Calculated properties

A surface Ta atom (bonded to H and 10 Ta; level with the adsorbate-free surface's top heavy atom; one of 2 alike) beside the adsorbed product of the step OMe* → H2C=O* + H* (earlier: OMe is adsorbed alone) on pristine Ta(110) (coverage 0.81 per nm²) was studied in r2SCAN ΔSCF on r2SCAN+rVV10 geometries (remark: the product may have lower forms), where its Ta 4f7/2 binding energy (referenced to the Fermi level, calibrated to one measured line) equals 22.01 eV, its Ta 4f7/2 core-level shift with respect to the substrate line equals 0.45 eV, its Ta 4f7/2 BE shift from the substrate line (initial-state part only) equals 0.55 eV and its final-state relaxation term in BE(Ta 4f7/2) − BE(substrate Ta 4f7/2) equals -0.10 eV.
A surface Ta atom (bonded to 5 N, and to Cl of the adsorbate; 0.7 Å below the adsorbate-free surface's top heavy atom; one of 2 alike) beside intact adsorbed ZrCl4 on adsorbate-free cubic-phase TaN(100) with structural distortion (coverage 0.65 per nm²) was studied in PBEsol ΔSCF on r2SCAN+rVV10 geometries (remark: its lab check passed, but had no case like this; the thin slab distorts; the surface is metastable, as it has a lower form; the slab is probably too thin, so it may be 0.4 eV off; its calibration, in a metal, may not carry over), where its Ta 4f7/2 binding energy (referenced to the Fermi level, calibrated to one measured line) equals 23.91 eV.